Y2SbO2 (I4/mmm); MACE-MPA-0 (machine-learned potential); mean atomic volume 19.9 Å³/atom
K2NaOBr (P4/mmm); DFT (PBEsol); average electron effective mass 0.34 mₑ
TlGaAlP3 (P3m1); SCAN+rVV10; E_form -0.29 eV per atom
AlNaCs2H6 (Fm-3m, No. 225); r2SCAN meta-GGA; mean atomic volume 15.9 Å³/atom